DFT results

formula, space group, case, method, remark, result
Co5Pt4, -, "slab model of the (110) surface, ~11 Å thick ({100} of the parent cubic lattice), outermost Co replaced by Cu", r2SCAN meta-GGA, -, theoretical band gap 0.00 eV
WCo5, #6, -, DFT (PBEsol), doubtful: it relaxed to a cell whose proportions differ from the given one's by over 8%, average DOS within approximately ±0.4 eV of the Fermi level 1.158 states/eV per atom; spin polarization around the Fermi energy -18.32 %; maximum local spin moment 1.467 Bohr magnetons
A15 Ta3Au, #223, "Fe replacing Au (Fe(Au)), on 1 of 8 sublattice sites", r2SCAN meta-GGA, -, ΔE_sub 0.23 eV
FePd5Cu6, #71, -, DFT (PBEsol), -, average DOS within approximately ±0.4 eV of the Fermi level 0.698 states/eV per atom; spin polarization around the Fermi energy -37.84 %; GH 52.50 GPa; Young's modulus E in the Hill approximation 143.7 GPa; maximum local spin moment 3.168 Bohr magnetons; Poisson's ratio νH in the Hill approximation 0.369
spinel CuCo2O4, -, -, N12, -, average DOS within approximately ±0.4 eV of the Fermi level 0.772 states/eV per atom; spin polarization around the Fermi energy -29.90 %; maximum local spin moment 0.279 Bohr magnetons
Ir4CuGa3, #139, "neutral antisite Cu on the Ga sublattice (Cu(Ga)) (8-fold site), 32-atom simulation cell, with respect to the elemental phases", MS0, doubtful: it includes the strain energy of another functional's geometry, formation energy 1.83 eV
Ba4Sr2Ca3, #12, -, DFT-LDA, -, average DOS within approximately ±0.2 eV of the Fermi level 1.508 states/eV per atom
Hf3NbCN2, #107, "W replacing Hf (W(Hf)) (4-fold site), on 1 of 15 sublattice sites", TM, -, average DOS within approximately ±0.4 eV of the Fermi level 0.403 states/eV per atom
Ta2Ru3Al, P4/mmm, "(101) surface, 8.8 Å film", DFT (PBEsol), -, work function Φ 3.92 eV
In4NAs2Bi, Cm, -, PET-OMAD-S (machine-learned potential), -, V/N 26.7 A^3/atom
Ga3Al4As7, #44, "neutral Al vacancy defect (Vac(Al)) (site 2 of 2), 28-atom host supercell", DFT (PBEsol), doubtful, net magnetic moment of the simulation cell (spin only) 0.232 Bohr magnetons; maximum local spin moment 0.044 Bohr magnetons
Ta3V3CrGa, #146, -, AM05, doubtful: it includes the strain energy of another functional's geometry, E_form -0.06 eV/atom
Zn2WO4, #15, "P replacing O (P(O)) (3-fold site), on 1 of 16 sublattice sites", DFT (PBEsol), -, theoretical electronic gap between occupied and empty levels 0.000 eV
Hf4RhPd3, Pm, "Ni substituting for Pd (site 2 of 3), 1 in 12", DFT (PBEsol), -, ΔE_sub 0.48 eV
antifluorite Mg2C, -, "(111)-oriented surface, 15.7 Å thick film", DFT-LDA, -, γ_surf 0.94 J m⁻²
TaNbCN, P63mc, -, DFT-LDA, -, average DOS within approximately ±0.4 eV of the Fermi level 0.316 states/eV per atom